Simulation summary

Q: What does rev-vdW-DF2 give for the band of the umbrella of CH3 bonded to N (mixed with the antisymmetric deformation of CH3 bonded to N; 4 modes per cell) at the reacting site before the step O-H* + O-Hf(NEtMe)3* → (O)2Hf(NEtMe)2* + HNEtMe (earlier: Hf(NEtMe)4 binds at O-H and loses NEtMe as HNEtMe) on a-SiO2 (4.1 OH/nm²) (cell area 1.5 nm²) (remark: not checked against measurements; one small patch, and a learned potential made the glass)?
A: The IR band intensity per simulation cell (electric field along the surface normal) is 8.4 km/mol.